DFT results

1. NaLi2KI4 (space group I-42m): r²SCAN (remark: doubtful) orientationally averaged effective hole mass (harmonic average) 1.937 mₑ